Simulation summary

According to B3LYP-D4/C-PCM, aqueous hydrolysis of the Si-O bond of Si(OH)2-O in the ring Si(OH)2O(SiH2O)2 (a cluster model of strained SiO2), assisted by NH3 (1 M etchant, 3 more waters treated explicitly, associative channel) (remark: this method missed its lab check) has a Gibbs free energy increase at 25 °C between the two points that define the ωB97M-V barrier of 45.5 kJ mol⁻¹. At the B3LYP-D4/C-PCM level, the aqueous reaction Zr(OSiH3)2(OH)-OSiH3 + F⁻ (Zr–O cleavage, Zr silicate cluster model) (3 additional explicit H₂O, etchant at 1 mol L⁻¹, path starting with binding of the new group at the metal center) (remark: this method missed its lab check; the metal has fewer neighbors than in many solids, so may react far more easily than its film; the metal may hold too few waters; ωB97M-V's barriers on metals are below measured ones; forms with a further bridge, which can be much lower, were left out) shows a Gibbs free energy increase at 25 °C between the two points that define the ωB97M-V barrier of 53.0 kJ mol⁻¹. At the B3LYP-D4/C-PCM level, the aqueous cleavage of the Ge-O bond of GeF3-OSi(OH)3 (a cluster model of a silicate of Ge) by water (model with 3 extra explicit waters, reacting associatively in pure water) (remark: this method missed its lab check) shows a Gibbs free energy increase at 25 °C between the two points that define the ωB97M-V barrier of 45.3 kJ mol⁻¹. At the B3LYP-D4/C-PCM level, the wet-etch reaction in which aqueous F⁻ breaks the Si-Si bond of silicon modeled as a Si(SiH3)F2-SiH3 cluster (1 M etchant, 2 more waters treated explicitly, associative channel) (remark: this method missed its lab check) shows a Gibbs free energy increase at 25 °C between the two points that define the ωB97M-V barrier of 75.3 kJ mol⁻¹.